Computed values

Ca-Mg-Ag-Ga compound Ca2MgAg3Ga4 in P-4m2, No. 115 by DFT-r2SCAN => volume 20.8 Å³/atom
Pd3AgTe in P21/m by DFT-r2SCAN => volume 17.2 Å³/atom
Mg-Nb-Sn compound Mg14NbSn in Amm2, No. 38 by DFT-r2SCAN => volume 21.9 Å³/atom
Rb3InNp2S6 (rubidium indium neptunium sulfide) in C2/m, No. 12 by r²SCAN+rVV10 => volume 27.7 Å³/atom